Formula & Symmetry & System & Method & Result \\
\hline
InAl$_3$PAs$_3$ & Pmm2 & -2% uniaxial strain parallel to [010] & r2SCAN & volume 23 Å³ per atom \\
HfPb$_2$GeO$_8$ & Cmm2 & - & GW (G₀W₀@r2SCAN) & calculated band gap E$_g$ 1.2 eV \\